Computed values

At the Boltzmann equation in r2SCAN, with P's mass set to 75 level, OsPTe (space group P21/c) (temperature: 300, mass of: P, mass: 75.0) shows a relative coherence contribution to the lattice thermal conductivity at 300 K (BTE, r2SCAN, one element's mass changed) of 0.0 %, a 4-phonon to total scattering rate ratio τ_4ph⁻¹/τ_tot⁻¹ for heat-carrying modes with one element's mass rescaled (phonon BTE, r2SCAN, 300 K) of 3 % and a mean free path Λ_50 at which the normalized cumulative κ_lat reaches 0.5 (r²SCAN BTE, one element's mass modified, T = 300 K) of 88.6 nm.